Computed values

At the r²SCAN-D4//ωB97X-D3(BJ) level, the gas-phase protolysis MoBr4 + HI → MoBr3I + HBr (remark: the same calculation in ωB97M-V missed its lab check on transition metals' reaction enthalpies) shows a reaction enthalpy ΔH<sub>r</sub> (298 K) of -0.2 kJ/mol.